| Compound | Functional | Remark | Bond dissociation enthalpy, ΔH_298 [kJ mol⁻¹] |
|---|---|---|---|
| gas-phase reaction ScCl2(NEtMe) → ScCl2 + NEtMe | r2SCAN-D4//PBE0-D3(BJ) | not checked against measurements | 357.3 |